Calculated properties

Task: estimate the r2SCAN meta-GGA result for tantalum-doped GeO₂ in the rutile (P42/mnm) structure (Ta on 2.08% of Ge sites, 7.5×10²⁰ Ta atoms per cm³) (periodic array of neutral dopants, at the undoped r2SCAN lattice, site symmetry mmm) (remark: not checked against measurements).
Answer: average first-shell distance around tantalum 1.991 Å, min. NN distance of Ta 1.983 Å, largest first-shell Ta–neighbor separation 1.995 Å, shift of Ta away from its nominal lattice site 0.00 Å, total magnetic moment per dopant 0.85 μB and mean NN distance dNN of the replaced atom (undoped host) 1.888 Å

Task: estimate the transition-state theory with Eckart tunneling on ωB97M-V//ωB97X-D3(BJ) result for the gas-phase protolysis Rh(hfac)(CO)2 + (CH3)2NNH2 → Rh(CH3N(CH3)NH)(CO)2 + Hhfac (Hhfac: hexafluoroacetylacetone (enol), hfac: hexafluoroacetylacetonate) (remark: this method missed its lab check on rates; a lower saddle may exist; one step's saddle wasn't found in DFT).
Answer: log10 k_HPL at 100 °C (k in cm³/molecule/s) -21.8, log10 k_HPL at 200 °C (k in cm³/molecule/s) -20.6, log10 k_HPL at 300 °C (k in cm³/molecule/s) -19.7 and log10 k_HPL at 400 °C (k in cm³/molecule/s) -19.1

Task: estimate the HSE06-D3(BJ)//r2SCAN+rVV10 result for the reaction GeCl3* → GeCl2* + Cl* (decomposition of an adsorbed fragment; the group's Cl moves to a surface Ge atom that is two bonds from its site, and its Ge atom bonds to a surface Ge atom that is two bonds from its site) at the two atoms of one dimer (Ge-GeCl3 and Ge-Cl) on otherwise adsorbate-free Ge(001)-(2×1) (2.56 nm² cell) (remark: r2SCAN+rVV10 missed its lab check on barriers; a higher saddle may lie on the way; a state with two lone dangling bonds may have a lower, spin-polarized form; other bonds change too).
Answer: forward reaction barrier, Ea,fwd 1.05 eV and activation energy of the reverse reaction 1.04 eV

Task: estimate the r2SCAN ΔSCF on r2SCAN+rVV10 geometries result for a C atom (in a molecule with no bond to the surface; bonded to H and 2 C; one of 2 alike) of intact adsorbed pyrrole on adsorbate-free Cu (111) facet (coverage 1.14 per nm²) (remark: not checked against measurements).
Answer: initial-state part of the C 1s shift (relative to C bonded to H and 2 C in gaseous pyrrole, after adding the adsorbate-free surface's work function) 2.13 eV

Task: estimate the HSE06 hybrid DFT result for As incorporated on the O sublattice in monoclinic zirconium dioxide (on the O site with 3 Zr neighbours at a mean 2.09 Å, net spin 0 μB at charge +5 and 1 μB at charge +4, in a metastable form at charge +4) (remark: it has rearranged away from the named sites; one charge is never the lowest (negative U); such values missed their lab check).
Answer: reorganization energy in charge state +5, from the optimized geometry of charge state +4 1.08 eV, S (q = +5, from the q = +4 geometry) 27, effective vibrational energy ħΩ of the charge +5 state along the +5/+4 configuration coordinate 34 meV, reorganization energy in charge state +4, from the optimized geometry of charge state +5 0.94 eV, S (q = +4, from the q = +5 geometry) 26 and effective vibrational energy ħΩ of the charge +4 state along the +5/+4 configuration coordinate 29 meV

Task: estimate the RPBE//rev-vdW-DF2 result for the reaction Hf(CH3)(NH2)Cp2* → Hf(NH2)Cp2* + CH3* on Hf/N-terminated HfN(100) (remark: this method puts whole depositions too far uphill).
Answer: energy change of the surface reaction, each species adsorbed on its own -0.37 eV

Task: estimate the r2SCAN-D4/SMD//B3LYP-D4 result for the aqueous reaction H2O + Mo(O)2(OH)(NHMo(O)2(OH)) → Mo(O)2(OH)(NH2) + Mo(O)2(OH)2 (undissociated molecules at 1 mol/L in pure water, no explicit solvent) (remark: checked against only a few measurements).
Answer: free-energy change ΔG from reactants to products at 25 °C -68.0 kJ/mol

Q: What does r2SCAN meta-GGA give for a near-interface V_O–N defect in the o-HfO₂(100)/a-SiO₂ stack (0.7 Å into the orthorhombic HfO2 from interface 1) (remark: one site in one model; the defect moves or rebonds away from this site; includes a wider rearrangement of the stack; the same calculation in HSE06 missed its lab check)?
A: The defect charge transition energy (+3/+2) above the valence band edge of orthorhombic HfO₂ is 1.38 eV.

Task: estimate the r2SCAN meta-GGA result for a Ga atom (with a share of the trapped electrons; neighbours O at 1.84, 1.92 and 1.95 Å; nearest metal In at 2.67 Å; 3.8 Å from the defect) at interstitial H (charge -1; as a hydroxyl; nearest metals In at 2.5 Å, In at 2.5 Å, Zn at 2.9 Å, In at 2.9 Å and Zn at 3.0 Å) in amorphous phase of In-Ga-Zn-O with 2:1:3 cation stoichiometry (remark: a learned potential made the glass; metals trap two of the electrons, and in HSE06 such forms are almost never as stable as charge +1; includes a lasting rearrangement of the glass).
Answer: increase in s-electron count within the atomic sphere relative to the same atom without the defect 0.10

Task: estimate the r2SCAN+rVV10 result for the band of the umbrella of CH3 bonded to N (mixed with the antisymmetric deformation of CH3 bonded to N; 2 modes per cell) at the reacting site after the step SiMe3(NMe2) → SiMe3* + NMe2* on bare hexagonal-structure La₂O₃(0001) slab (1.2 nm² cell) (remark: such values missed their lab check in r2SCAN+rVV10; the product may have lower forms).
Answer: harmonic frequency ω of the band's lowest-frequency mode 1417 cm-1 and highest harmonic normal-mode frequency within the band 1442 cm-1

Task: estimate the all-electron r2SCAN ΔSCF on r2SCAN+rVV10 geometries result for a Ge atom (bonded to 2 H) of gaseous germylene (GeH2) (isolated molecule).
Answer: Ge 3d5/2 core-level shift with respect to Ge bound to 4 H atoms in gaseous GeH₄ 0.64 eV

Q: What does r2SCAN with half a core hole give for an O atom (neighbours Zn at 1.93 Å (which has 5 O), Zn at 1.95 Å (5 O), Ga at 1.98 Å (5 O), Zn at 2.36 Å (5 O)) in low-density a-InGaZnO₄ model with ρ = 5.53 g·cm⁻³ (defect-free, quenched sample 5, 1 eV broadening, energy scale calibrated to ZnO's measured peak) (remark: such values missed their lab check; a learned potential made the glass)?
A: The rising-edge energy at 0.25 Mb in the O K-edge absorption spectrum is 531.74 eV, the centre of gravity of the oxygen K-edge X-ray absorption spectrum over 528–548 eV is 539.12 eV, the O K-edge NEXAFS peak position (1st of 3) is 534.0 eV, the E_peak (O K-edge XAS, 2nd of 3 peaks) is 538.7 eV and the O K-edge absorption peak energy (3rd of 3 peaks) is 542.0 eV.